DFT results

[DD-r2SCAN] diamond cubic Si (Fd-3m), defect pair of a substitutional B dopant and a substitutional Zn dopant, lowest-energy structure taken separately for each charge (remark: the spin is unsure): relaxation volume (charge 0) = -8.1 Å³, slope of the formation energy with tensile biaxial strain in the (001) plane (charge 0, minimum over orientations) = 26 meV/%, slope of the formation energy with tensile biaxial strain in the (001) plane (charge 0, maximum over orientations) = 82 meV/%, slope of the formation energy with tensile strain under uniaxial stress along [110] (charge 0, minimum over orientations) = -20 meV/%, slope of the formation energy with tensile strain under uniaxial stress along [110] (charge 0, maximum over orientations) = 44 meV/%
[DD-r2SCAN] BN (F-43m), Cr on B's site, in its lowest form at each charge (remark: not checked against measurements): relaxation volume (charge -1, Fermi level at the valence band top) = 11.9 Å³, relaxation volume (charge -1, Fermi level at the conduction band bottom) = 11.3 Å³, slope of the formation energy with tensile biaxial strain in the (001) plane (charge -1, Fermi level at the valence band top, minimum over orientations) = -542 meV/%, slope of the formation energy with tensile biaxial strain in the (001) plane (charge -1, Fermi level at the valence band top, maximum over orientations) = -450 meV/%, slope of the formation energy with tensile strain under uniaxial stress along [110] (charge -1, Fermi level at the valence band top, minimum over orientations) = -273 meV/%, slope of the formation energy with tensile strain under uniaxial stress along [110] (charge -1, Fermi level at the valence band top, maximum over orientations) = -227 meV/%
[r2SCAN meta-GGA] 4H-SiC, defect pair of substitutional P on the Si site and a vacancy on the Si sublattice, lowest-energy state along the hop path (remark: a rival form or path lies close; not checked against measurements): relaxation volume (charge -2, Fermi level at the valence band top) = 1.2 Å³, relaxation volume (charge -2, Fermi level at the conduction band bottom) = 0.5 Å³
[r2SCAN meta-GGA] Au (Fm-3m), Sc on Au's site (remark: the same calculation in PBEsol missed its lab check): relaxation volume = 1.7 Å³, slope of the formation energy with tensile biaxial strain in the (111) plane = -9 meV/%, slope of the formation energy with tensile strain under uniaxial stress along [100] = -1 meV/%
[RPBE] B2 AlNi (Pm-3m), substitutional Sc on the Ni site (remark: not checked against measurements): relaxation volume = 14.8 Å³, slope of the formation energy with tensile biaxial strain in the (001) plane = -95 meV/%, slope of the formation energy with tensile strain under uniaxial stress along [100] = -29 meV/%
[r2SCAN meta-GGA] monoclinic ZrO2, In in an interstitial position, lowest-energy state along the hop path (remark: a rival form or path lies close; not checked against measurements): relaxation volume (charge +1, Fermi level at the valence band top) = 17.3 Å³, relaxation volume (charge +1, Fermi level at the conduction band bottom) = 17.4 Å³
[r2SCAN meta-GGA] α-Al2O3 (R-3c), Ge in an interstitial position, lowest-energy state along the hop path (remark: not checked against measurements): relaxation volume (charge 0) = 30.8 Å³
[HSE06 hybrid DFT] low quartz (SiO2), Si interstitial, lowest-energy structure taken separately for each charge (remark: a doubtful state; depends on the cell's size; an unsure charge correction; energies and stresses disagree on it; not checked against measurements): relaxation volume (charge +4, Fermi level at the valence band top) = 0.6 Å³, relaxation volume (charge +4, Fermi level at the conduction band bottom) = 68.0 Å³
[r2SCAN meta-GGA] bixbyite In2O3 (Ia-3), N on O's site next to N on O's site, in its lowest form at each charge (remark: not checked against measurements): relaxation volume (charge +2, Fermi level at the valence band top) = 7.7 Å³, relaxation volume (charge +2, Fermi level at the conduction band bottom) = 18.5 Å³
[HSE06 hybrid DFT] monoclinic ZnGaInO4 (P2/m), defect pair of substitutional Sn on the Ga site and Zn on the Ga site, cation-ordered phase, lowest-total-energy configuration at each defect charge (remark: not checked against measurements): relaxation volume (charge +1, Fermi level at the valence band top) = 13.7 Å³, relaxation volume (charge +1, Fermi level at the conduction band bottom) = 17.4 Å³
[r2SCAN meta-GGA] orthorhombic ZrSi2 (Cmcm), off-center Ti_Si, Si 4c site with nearest-neighbor Si at 2.39 Å: relaxation volume (216-site supercell) = 5.9 Å³, distance from the defect atom to the nearest Si atom = 2.69 Å, displacement of the Ti defect atom from the center of its site = 0.85 Å, Bader charge of the Ti defect atom = 0.90 e
[HSE06 hybrid DFT] beta-Si3N4, Ir in an interstitial position, lowest-energy structure taken separately for each charge (remark: not checked against measurements): relaxation volume (charge +1, Fermi level at the valence band top) = 3.2 Å³, relaxation volume (charge +1, Fermi level at the conduction band bottom) = 5.4 Å³
[HSE06 hybrid DFT] cubic diamond (C), substitutional Al dopant, lowest-energy structure taken separately for each charge: relaxation volume (charge 0) = 10.0 Å³, slope of the formation energy with tensile biaxial strain in the (001) plane (charge 0) = -519 meV/%, slope of the formation energy with tensile strain under uniaxial stress along [110] (charge 0, minimum over orientations) = -286 meV/%, slope of the formation energy with tensile strain under uniaxial stress along [110] (charge 0, maximum over orientations) = -227 meV/%
[DFT (PBEsol)] cubic Co (Fm-3m), substitutional P dopant (remark: the same calculation in RPBE missed its lab check): relaxation volume = -1.5 Å³, slope of the formation energy with tensile biaxial strain in the (111) plane = 32 meV/%, slope of the formation energy with tensile strain under uniaxial stress along [100] = 6 meV/%
[r2SCAN meta-GGA] hexagonal WC (P-6m2), V_C–O complex, O coordinated by 6 W and 8 C (remark: rough, from a coarse k-mesh): relaxation volume = 0.0 Å³
[r2SCAN meta-GGA] orthorhombic NiSi (Pnma), off-center N_Ni: relaxation volume (192-site supercell) = 2.8 Å³, distance from the defect atom to the nearest Si atom = 1.80 Å, displacement of the N defect atom from the center of its site = 1.03 Å, Bader charge of the N defect atom = -2.28 e
[r2SCAN meta-GGA] fcc Al, Zr–vacancy pair, lowest-energy state along the hop path (remark: the same calculation in PBEsol missed its lab check): relaxation volume = 5.1 Å³
[HSE06 hybrid DFT] orthorhombic HfO2 (Pca21), defect pair of substitutional Ti on the Hf site and an O interstitial, lowest-energy structure taken separately for each charge (remark: not checked against measurements): relaxation volume (charge -2, Fermi level at the valence band top) = 5.6 Å³, relaxation volume (charge -2, Fermi level at the conduction band bottom) = 2.8 Å³, slope of the formation energy with tensile biaxial strain in the (001) plane (charge -2, Fermi level at the valence band top) = 23 meV/%, slope of the formation energy with tensile strain under uniaxial stress along [100] (charge -2, Fermi level at the valence band top) = 39 meV/%
[r2SCAN meta-GGA] CaF2-type CoSi2, substitutional Cu on the Co site (remark: not checked against measurements): relaxation volume = 3.2 Å³, slope of the formation energy with tensile biaxial strain in the (001) plane = -31 meV/%, slope of the formation energy with tensile strain under uniaxial stress along [100] = -10 meV/%
[HSE06 hybrid DFT] wurtzite GaN (P63mc), substitutional As on the N site, lowest-energy structure taken separately for each charge (remark: not checked against measurements): relaxation volume (charge +1, Fermi level at the valence band top) = 17.3 Å³, relaxation volume (charge +1, Fermi level at the conduction band bottom) = 23.4 Å³, slope of the formation energy with tensile biaxial strain in the (001) plane (charge +1, Fermi level at the valence band top) = -301 meV/%, slope of the formation energy with tensile strain under uniaxial stress along [100] (charge +1, Fermi level at the valence band top, minimum over orientations) = -126 meV/%, slope of the formation energy with tensile strain under uniaxial stress along [100] (charge +1, Fermi level at the valence band top, maximum over orientations) = -55 meV/%
[HSE06 hybrid DFT] beta-Ga2O3 (C2/m), Rh on Ga's site, in its lowest form at each charge (remark: not checked against measurements): relaxation volume (charge 0) = 2.1 Å³, slope of the formation energy with tensile biaxial strain in the (001) plane (charge 0) = -41 meV/%, slope of the formation energy with tensile strain under uniaxial stress along [100] (charge 0) = -7 meV/%
[DD-r2SCAN] cubic Y2O3 (Ia-3), N on O's site next to a vacancy of O, in its lowest form at each charge (remark: not checked against measurements): relaxation volume (charge +1, Fermi level at the valence band top) = 4.1 Å³, relaxation volume (charge +1, Fermi level at the conduction band bottom) = 8.8 Å³, slope of the formation energy with tensile biaxial strain in the (001) plane (charge +1, Fermi level at the valence band top, minimum over orientations) = -62 meV/%, slope of the formation energy with tensile biaxial strain in the (001) plane (charge +1, Fermi level at the valence band top, maximum over orientations) = 1 meV/%, slope of the formation energy with tensile strain under uniaxial stress along [110] (charge +1, Fermi level at the valence band top, minimum over orientations) = -48 meV/%, slope of the formation energy with tensile strain under uniaxial stress along [110] (charge +1, Fermi level at the valence band top, maximum over orientations) = 34 meV/%
[HSEsol] c-BAs, defect pair of a vacancy on the B sublattice and H in an interstitial position, lowest-energy structure taken separately for each charge (remark: not checked against measurements): relaxation volume (charge -1, Fermi level at the valence band top) = 0.6 Å³, relaxation volume (charge -1, Fermi level at the conduction band bottom) = 1.6 Å³, slope of the formation energy with tensile biaxial strain in the (001) plane (charge -1, Fermi level at the valence band top, minimum over orientations) = -41 meV/%, slope of the formation energy with tensile biaxial strain in the (001) plane (charge -1, Fermi level at the valence band top, maximum over orientations) = 56 meV/%, slope of the formation energy with tensile strain under uniaxial stress along [110] (charge -1, Fermi level at the valence band top, minimum over orientations) = -20 meV/%, slope of the formation energy with tensile strain under uniaxial stress along [110] (charge -1, Fermi level at the valence band top, maximum over orientations) = 57 meV/%
[r2SCAN meta-GGA] cubic AlRu (Pm-3m), V_Al–Cl complex, Cl coordinated by 8 Ru and 6 Al (remark: rough, from a coarse k-mesh): relaxation volume = 0.9 Å³